First-principles data

r²SCAN run on hexagonal Zr6InSn [P-6m2], (0001) surface plane, Zr3Sn termination above Zr3In finished: E_vac − E_F = 4.1 eV
r²SCAN run on A15 Nb3Pt, (100) surface plane, a half-occupied layer of Nb termination above Nb2Pt finished: E_vac − E_F = 4.1 eV